Cs2UCl6 (P-3m1)
functional: r2SCAN+U
barycentre of the filled part of the Cl 3p band referenced to the valence band edge E_v: -2.48 eV

Rb₂Sb₄S₇ (P-1, no. 2)
functional: r2SCAN+rVV10
barycentre of the filled part of the S 3p band referenced to the valence band edge E_v: -2.07 eV

K₂PdP₂S₆ (Pnma, no. 62)
functional: r2SCAN+rVV10
barycentre of the filled part of the S 3p band referenced to the valence band edge E_v: -2.67 eV

Cs₃Pb₂I₇ (I4/mmm, no. 139)
functional: r2SCAN+rVV10
barycentre of the filled part of the I 5p band referenced to the valence band edge E_v: -1.64 eV